WC run on MgZnTi2O6 in R3, No. 146, (0001)-plane biaxial strain: +1%, cell clamped out of plane (remark: doubtful) finished: hole eff. mass (directional harmonic avg.) = 2.093 m_e